DFT results

Q: What does r2SCAN give for Li substituting for Ga at an a-type threading edge dislocation (TED) in GaN (gallium nitride) (P63mc) (Burgers vector 1/3⟨11-20⟩, line along [0001], glide plane (1-100), core structure: 5/7 ring, one defect per 10.4 Å of line)?
A: The distance from Li to its nearest atom (in the bulk, charge -2) is 2.04 Å and the Löwdin charge of Li (in the bulk, charge -2) is 0.78 e.